Computed values

When CsSrTaO4 in No. 11 is calculated with r2SCAN + SOC, the valence-band spin splitting Δ_v is 0.00 meV, the spin-splitting parameter α of the valence band is 0.00 eV Å, the conduction-band spin splitting is 0.00 meV and the spin-splitting coefficient α for conduction electrons is 0.00 eV Å.